Computed values

crystal	space group	theory	theoretical energy gap including spin-orbit interaction [eV]
LaAcAg2Ge2	P-3m1	DFT-HSE06	0.00
Au2Bi3	P21/m	r2SCAN+rVV10	0.00
Mg2Au3Zn4	C2/m	DFT-r2SCAN	0.00
Ce3CmV4O16	C222	r2SCAN+U	0.31
V12WAl3	Pmmm	DFT-r2SCAN	0.00
CuSn2	I4/mcm	DFT-r2SCAN	0.00
Ba2PdAu4Ge3	P-4m2	DFT-r2SCAN	0.00
SrCaMg2Sn2	P-3m1	DFT-HSE06	0.00
Fe6NiIr	P4/mmm	DFT-r2SCAN	0.00
TaCoP	P21/m	DFT-r2SCAN	0.00
Zr3Cu2Au	P4mm	DFT-r2SCAN	0.00
Ba2RhIr3O12	C2	DFT-r2SCAN	0.00
Sr3In2Bi3	Cmcm	r2SCAN+rVV10	0.00
Nb12IrPt3	Pmmm	DFT-r2SCAN	0.00
RbTl2Cu2F7	I4/mmm	DFT-r2SCAN	0.00
HfVSn	P4/nmm	DFT-r2SCAN	0.00
BaLaIn2Sn2	P-3m1	DFT-r2SCAN	0.00
Ca2LaSnN	P4/mmm	DFT-HSE06	0.00
Pt6AlGe	I-42m	DFT-r2SCAN	0.00
Ag2Au8Ga	C2/m	DFT-r2SCAN	0.00
CrFePt14	P4/mmm	DFT-r2SCAN	0.00
K4Pu3HfS8	R-3m	r2SCAN+rVV10	0.00
W2RuIr	Pmma	DFT-r2SCAN	0.00
K2PaUTe4	P2/m	r2SCAN+rVV10	0.00
RbHPo	Amm2	DFT-HSE06	0.00
TiFeSb	Pnma	DFT-r2SCAN	0.00
HfNi2ZnAl4	I4/mmm	DFT-r2SCAN	0.00
Pt3AuZn2	P4/mmm	DFT-r2SCAN	0.00
La4Sb2O	I4/mmm	r2SCAN+rVV10	0.00
RhNb5Te12	C2/m	r2SCAN+rVV10	0.00
Mg4IrAg3	P4/mmm	DFT-r2SCAN	0.00
TiV2W5	I4/mmm	DFT-r2SCAN	0.00